formula, symmetry, case, functional, remark, substitution energy E_sub [eV]
Co3RuSi4, R3, "Ge_Si defect (next to 6 Co, 1 Ru and 6 Si), on 1 of 16 sublattice sites", MACE-MPA-0 (machine-learned potential), -, 0.79
Si6CGe5, P3m1, "As substituting for Ge (site 1 of 5), 1 in 15", PBEsol, doubtful: it includes the strain energy of another functional's geometry, 0.26
Ge4SiC, P3m1, "Ga_Ge defect (site 4 of 4), on 1 of 16 sublattice sites", LDA, doubtful: it includes the strain energy of another functional's geometry, 0.10
ordered In0.5Al0.5P0.5As0.5, Pmm2, "Si_P defect, on 1 of 8 sublattice sites", r2SCAN, doubtful, 2.24
CaB6, Pm-3m, "Sr substituting for Ca, 1 in 8", MACE-MPA-0 (machine-learned potential), -, -0.31
Ge2SiN4, Imma, "Al_Ge defect (6-fold site), on 1 of 8 sublattice sites", PBEsol, doubtful, -1.29
ordered AlP0.5As0.5, Cm, "Cd_Al defect (next to 1 As and 3 P), -3.6% biaxial strain in the (11-20) plane (cubic {110}), 1 in 18 substituted", LDA, doubtful: it includes the strain energy of another functional's geometry, 1.98
α-Ge3N4, -, "S_N defect (site 1 of 4), on 1 of 16 sublattice sites", PBEsol, doubtful, 2.86
ordered Hf0.25Zr0.25Ti0.5Si2, Cm, "vanadium substitutional on Ti, on 1 of 4 sublattice sites", LDA, doubtful: it includes the strain energy of another functional's geometry, 1.07
ScCuSTe, Pmm2, "Zr_Sc defect, on 1 of 8 sublattice sites", PBEsol, -, 0.78
TiSi3C4, P-4m2, "Hf substituting for Ti, 1 in 4", PBEsol, -, 0.41
ordered Ga0.4Al0.6P, Cm, "Sn_Ga defect, on 1 of 6 sublattice sites", PBEsol, -, 1.63
bct In, -, "Zn_In defect, on 1 of 27 sublattice sites", LDA, doubtful: it includes the strain energy of another functional's geometry, 0.50
Zr3Si3N8, R3, "O_N defect (next to 3 Si), on 1 of 16 sublattice sites", MACE-MPA-0 (machine-learned potential), -, -2.40
Li7Sn2, Cmmm, "Cd_Sn defect (next to 14 Li), on 1 of 8 sublattice sites", PBEsol, -, 1.49
InAu2Bi, P-6m2, "Al substituting for In, 1 in 8", RPBE, doubtful: it includes the strain energy of another functional's geometry, 0.12
ordered In0.5GaAl0.5O3, R3, "Ge_Ga defect (site 2 of 2), on 1 of 8 sublattice sites", PBE, doubtful: it includes the strain energy of another functional's geometry, 2.12
CaF2-type CoSi2, -, "Pt_Co defect, on 1 of 8 sublattice sites", r2SCAN+rVV10, -, -0.15
Al2Cu, P-3m1, "Mn_Cu defect, on 1 of 9 sublattice sites", PBEsol, -, 0.38
Ta2Se, P4/nmm, "Nb_Ta defect (8-fold site), on 1 of 16 sublattice sites", MACE-MPA-0 (machine-learned potential), doubtful: it includes the strain energy of another functional's geometry, -0.29
C15 HfFe2, -, "Mn_Fe defect, on 1 of 16 sublattice sites", PBE, -, 0.17
ordered W0.75Mo0.25SeTe, P3m1, "Br_Se defect (site 3 of 4), on 1 of 12 sublattice sites", LDA, doubtful: it includes the strain energy of another functional's geometry, 0.81
ordered In1.5Al0.5O3, R3, "Hg_In defect (site 3 of 3), on 1 of 12 sublattice sites", optB88-vdW, doubtful: it includes the strain energy of another functional's geometry, 3.92
Ge2Si, Imma, "Al_Ge defect (next to 4 Ge), on 1 of 20 sublattice sites", PBEsol, doubtful, 0.56